Calculated properties

With HSE06 hybrid DFT, we obtain for Ca on Hf's site in monoclinic HfO2 (space group P21/c) (net spin 1 μB at charge -1 and 0 μB at charge -2) (remark: one charge is never the lowest (negative U); the host also self-traps holes; such energies were too low in their lab check) a vertical photoionization energy for hole emission from charge state -1 of 2.23 eV.